Crystal & Space group & Case & Theory & Remark & Isotropic hyperfine interaction with the oxygen-17 nucleus [MHz] & ¹⁷O dipolar hyperfine coupling T (A∥ = a$_{iso}$ + 2T) [MHz] & Nuclear quadrupole coupling constant of ¹⁷O [MHz] & Spin-up minus spin-down electron count in the atom's Voronoi cell [electrons] \\
\hline
ferroelectric orthorhombic HfO$_{2}$ & - & Ti–Y complex (Ti$_\text{Hf}$–Y$_\text{Hf}$), charge 0, spin 1/2, about C1 symmetry, nucleus: O with 2 Hf at 2.13 to 2.25 Å, 1 Ti at 2.15 Å and 1 O at 2.25 Å, with the most spin & DD-PBE0 on HSE06 geometries & a lower, rearranged state exists; the electron may be partly the host's own & -57.5 & -92.6 & -8.93 & 0.589 \\
α-Al$_{2}$O$_{3}$ & R-3c, No. 167 & Rh-on-Al substitution (Rh$_\text{Al}$), charge +1, spin 1/2, about C1 symmetry, nucleus: O with 3 Al at 1.89 to 2.05 Å and 1 Rh at 1.98 Å, 1.98 Å from the atom with the most spin, mean of 2 alike & DD-PBE0 on HSE06 geometries & - & -1.86 & -4.88 & -4.35 & 0.018 \\